{"formula": "Li6CdGe3Te2S8", "sg": "C2, #5", "xc": "the study of doping limits (r2SCAN, against HSE06's band edges)", "p-type doping limit above the VBM [eV]": 1.20, "n-type doping limit (E_CBM − EF) [eV]": 1.28, "lesser of the p-type doping limit above EV and the n-type doping limit below EC [eV]": 1.20}
{"formula": "AlGeTe", "sg": "R-3m, #166", "xc": "the study of doping limits (r2SCAN+rVV10, against HSE06's band edges)", "p-type doping limit above the VBM [eV]": -0.66}
{"formula": "Ti3HBr5", "sg": "Cm, #8", "xc": "the study of doping limits (r2SCAN+rVV10, against HSE06's band edges)", "p-type doping limit above the VBM [eV]": -0.32, "n-type doping limit (E_CBM − EF) [eV]": 0.60}
{"formula": "Cu2SiSe3", "sg": "Cc, #9", "xc": "the study of doping limits (r2SCAN, against HSE06's band edges)", "p-type doping limit above the VBM [eV]": -0.57, "n-type doping limit (E_CBM − EF) [eV]": 0.72}
{"formula": "SnGeSe2", "sg": "Pmc21", "xc": "the study of doping limits (r2SCAN+rVV10, against HSE06's band edges)", "p-type doping limit above the VBM [eV]": -0.16, "n-type doping limit (E_CBM − EF) [eV]": 0.35}
{"formula": "ordered K1.5Na0.5SnO3", "sg": "C2/m, #12", "xc": "the study of doping limits (r2SCAN, against HSE06's band edges)", "p-type doping limit above the VBM [eV]": 1.19, "n-type doping limit (E_CBM − EF) [eV]": 0.40}
{"formula": "ordered Ta0.5Nb0.5OI2", "sg": "Pmn2_1, #31", "xc": "the study of doping limits (r2SCAN+rVV10, against HSE06's band edges)", "p-type doping limit above the VBM [eV]": 0.05, "n-type doping limit (E_CBM − EF) [eV]": -1.08}
{"formula": "La2Bi4Sn6O21", "sg": "Fdd2, #43", "xc": "the study of doping limits (r2SCAN, against HSE06's band edges)", "p-type doping limit above the VBM [eV]": 1.55, "n-type doping limit (E_CBM − EF) [eV]": 1.20}
{"formula": "CuSi2N3", "sg": "Cmc2_1, #36", "xc": "the study of doping limits (r2SCAN, against HSE06's band edges)", "p-type doping limit above the VBM [eV]": -0.75, "n-type doping limit (E_CBM − EF) [eV]": 2.63, "lesser of the p-type doping limit above EV and the n-type doping limit below EC [eV]": -0.75}
{"formula": "KBiO2", "sg": "C2/c, #15", "xc": "the study of doping limits (r2SCAN, against HSE06's band edges)", "p-type doping limit above the VBM [eV]": 0.31, "n-type doping limit (E_CBM − EF) [eV]": -0.19}
{"formula": "ordered CdTe0.5Se0.5", "sg": "R3m, #160", "xc": "the study of doping limits (r2SCAN+rVV10, against HSE06's band edges)", "p-type doping limit above the VBM [eV]": -0.30, "n-type doping limit (E_CBM − EF) [eV]": -0.73}
{"formula": "Ga3W2Se7", "sg": "P-6, #174", "xc": "the study of doping limits (r2SCAN+rVV10, against HSE06's band edges)", "p-type doping limit above the VBM [eV]": -0.76}
{"formula": "RbAlTe2", "sg": "I4/mcm", "xc": "the study of doping limits (r2SCAN+rVV10, against HSE06's band edges)", "p-type doping limit above the VBM [eV]": -0.41, "n-type doping limit (E_CBM − EF) [eV]": 0.50}
{"formula": "Ca3Te2Se", "sg": "P6_3/mmc, #194", "xc": "the study of doping limits (r2SCAN+rVV10, against HSE06's band edges)", "p-type doping limit above the VBM [eV]": -0.62, "n-type doping limit (E_CBM − EF) [eV]": -0.83, "larger of the doping-limit offsets EC − E_lim(n) and E_lim(p) − EV [eV]": -0.62}
{"formula": "SrIn2S4", "sg": "Pnma", "xc": "the study of doping limits (r2SCAN+rVV10, against HSE06's band edges)", "p-type doping limit above the VBM [eV]": 0.43, "n-type doping limit (E_CBM − EF) [eV]": -0.14}
{"formula": "Rb2SrTa2O7", "sg": "I4/mmm, #139", "xc": "the study of doping limits (r2SCAN, against HSE06's band edges)", "p-type doping limit above the VBM [eV]": 1.24}
{"formula": "CaO", "sg": "P63/mmc", "xc": "the study of doping limits (r2SCAN, against HSE06's band edges)", "p-type doping limit above the VBM [eV]": -0.02, "n-type doping limit (E_CBM − EF) [eV]": -0.11}
{"formula": "Ag2HgGeTeS3", "sg": "Cm", "xc": "the study of doping limits (r2SCAN+rVV10, against HSE06's band edges)", "p-type doping limit above the VBM [eV]": 0.06}
{"formula": "Cs2MgSe2", "sg": "Ibam, #72", "xc": "the study of doping limits (r2SCAN+rVV10, against HSE06's band edges)", "p-type doping limit above the VBM [eV]": -0.05, "n-type doping limit (E_CBM − EF) [eV]": -0.06, "larger of the doping-limit offsets EC − E_lim(n) and E_lim(p) − EV [eV]": -0.05}
{"formula": "MgTe", "sg": "Pm-3n, #223", "xc": "the study of doping limits (r2SCAN, against HSE06's band edges)", "p-type doping limit above the VBM [eV]": -0.14, "n-type doping limit (E_CBM − EF) [eV]": -0.03, "larger of the doping-limit offsets EC − E_lim(n) and E_lim(p) − EV [eV]": -0.03}
{"formula": "PbGe2O6", "sg": "P-31m, #162", "xc": "the study of doping limits (r2SCAN, against HSE06's band edges)", "p-type doping limit above the VBM [eV]": 0.98, "n-type doping limit (E_CBM − EF) [eV]": -2.16}
{"formula": "Na2PdC2", "sg": "P-3m1, #164", "xc": "the study of doping limits (r2SCAN+rVV10, against HSE06's band edges)", "p-type doping limit above the VBM [eV]": 1.45, "n-type doping limit (E_CBM − EF) [eV]": -1.80}
{"formula": "Ga3AsSe3", "sg": "Pc, #7", "xc": "the study of doping limits (r2SCAN+rVV10, against HSE06's band edges)", "p-type doping limit above the VBM [eV]": 0.28, "n-type doping limit (E_CBM − EF) [eV]": 0.27, "lesser of the p-type doping limit above EV and the n-type doping limit below EC [eV]": 0.27}
{"formula": "La3Dy3Cu2Si2S14", "sg": "P3, #143", "xc": "the study of doping limits (r2SCAN+rVV10, against HSE06's band edges)", "p-type doping limit above the VBM [eV]": 0.02, "n-type doping limit (E_CBM − EF) [eV]": 0.53}
{"formula": "ZnAlPSe", "sg": "Pmn2_1, #31", "xc": "the study of doping limits (r2SCAN+rVV10, against HSE06's band edges)", "p-type doping limit above the VBM [eV]": 0.61}
{"formula": "ordered WSe0.5S1.5", "sg": "R3m, #160", "xc": "the study of doping limits (r2SCAN+rVV10, against HSE06's band edges)", "p-type doping limit above the VBM [eV]": -1.51, "n-type doping limit (E_CBM − EF) [eV]": -0.89}
{"formula": "Zn4Sb2O9", "sg": "P-3c1, #165", "xc": "the study of doping limits (r2SCAN, against HSE06's band edges)", "p-type doping limit above the VBM [eV]": 1.72, "n-type doping limit (E_CBM − EF) [eV]": -0.50}
{"formula": "ZnBeSe2", "sg": "Pmc21", "xc": "the study of doping limits (r2SCAN, against HSE06's band edges)", "p-type doping limit above the VBM [eV]": -0.75, "n-type doping limit (E_CBM − EF) [eV]": 0.91}
{"formula": "BiCuRuS4", "sg": "P2_1, #4", "xc": "the study of doping limits (r2SCAN, against HSE06's band edges)", "p-type doping limit above the VBM [eV]": 0.08}
{"formula": "BaAl2Te4", "sg": "P2/m", "xc": "the study of doping limits (r2SCAN+rVV10, against HSE06's band edges)", "p-type doping limit above the VBM [eV]": -0.01, "n-type doping limit (E_CBM − EF) [eV]": 0.05, "larger of the doping-limit offsets EC − E_lim(n) and E_lim(p) − EV [eV]": 0.05}
{"formula": "CsDyMgSe3", "sg": "Cmcm, #63", "xc": "the study of doping limits (r2SCAN+rVV10, against HSE06's band edges)", "p-type doping limit above the VBM [eV]": 0.12, "n-type doping limit (E_CBM − EF) [eV]": 0.19}
{"formula": "Zn8P2SeS3Br2", "sg": "P-4, #81", "xc": "the study of doping limits (r2SCAN, against HSE06's band edges)", "p-type doping limit above the VBM [eV]": 1.12, "n-type doping limit (E_CBM − EF) [eV]": 1.10, "lesser of the p-type doping limit above EV and the n-type doping limit below EC [eV]": 1.10}